Computed values

Compound & Symmetry & System & measured & Method & Remark & Result \\
\hline
TaAu & P4/mmm, no. 123 & - & - & r2SCAN+rVV10 & - & density of states N(E) averaged over approximately E$_F$ ± 0.2 eV 0.603 states/eV per atom; average v$_F$ 6.783 10⁵ m/s \\
Hf5In & P-62m & - & - & DFT-PBEsol & - & heat of formation -0.08 eV atom⁻¹ \\
PdPtSi & F-43m, no. 216 & - & - & vdW-DF3-opt2 & - & heat of formation -0.64 eV atom⁻¹ \\
TaSi$_2$C$_3$ & Imm2, no. 44 & - & - & DFT-HSE06 & - & mean atomic volume 11.5 Å³ per atom \\
AuPdSn & F-43m, no. 216 & - & - & PET-OMAD-S (machine-learned potential) & - & mean atomic volume 20.4 Å³ per atom \\
Ag$_2$ZnPbTe$_4$ & I-42m, no. 121 & at 3 GPa & - & optPBE-vdW & - & density of states N(E) averaged over approximately E$_F$ ± 0.2 eV 0.370 states/eV per atom \\
scheelite-type barium molybdate & I4$_1$/a, no. 88 & +0.75% biaxial strain in the (001) plane & - & DFT-r2SCAN & - & total energy per atom referenced to zero strain 0.611 meV atom⁻¹; avg. in-plane stress (+ = tension) 0.772 GPa \\
Ba$_3$La$_4$S$_9$ & R3, no. 146 & - & - & AM05 & doubtful & direction-averaged hole mass m$_h$ (harmonic mean) 2.177 m₀ \\
HfV2C2 & R-3m & - & - & DFT-r2SCAN & - & density of states N(E) averaged over approximately E$_F$ ± 0.2 eV 0.382 states/eV per atom \\
TaNbRuN$_3$ & Amm2, no. 38 & - & - & DFT-HSE06 & - & computed E$_g$ 0.00 eV \\
In$_2$P$_2$S$_2$Te$_5$Se & P1, no. 1 & +1% uniaxial strain along [010] & - & DFT-PBEsol & - & computed minimum direct band gap 0.629 eV \\
CdAlSbSe & R3m & on the lattice of CdAlSbS & - & DFT-PBEsol & - & wavenumber of the lowest-lying optical phonon at the Brillouin zone centre (negative if imaginary) 33.88 1/cm \\
Rh$_2$CuSn & P4/mmm, no. 123 & - & - & DFT (LDA) & - & density of states N(E) averaged over approximately E$_F$ ± 0.2 eV 0.608 states/eV per atom; average v$_F$ 2.811 10⁵ m/s \\
MoP$_2$ (molybdenum diphosphide) & Cmc2$_1$, no. 36 & - & - & HSE12s & without LO-TO splitting & highest Γ-point phonon frequency 568 1/cm \\
CaNb$_2$O$_6$ (calcium metaniobate) & C2/m, no. 12 & -0.5% biaxial strain in the (001) plane & unstrained CaNb2O6 (Pbcn): density = 4.72 g/cm³ & DFT-r2SCAN & - & length of lattice vector a 9.940 Å; lattice parameter b 3.797 Å; lattice parameter c 7.244 Å; density 4.332 g/cm3; average nearest-neighbor distance 1.912 Å; minimum distance from O to its nearest neighbors 1.808 Å \\
Cu$_3$CdZn$_2$Te$_6$ & P3m1, no. 156 & - & - & MACE-MPA-0 (machine-learned potential) & - & wavenumber of the lowest-lying optical phonon at the Brillouin zone centre (negative if imaginary) 19.41 1/cm \\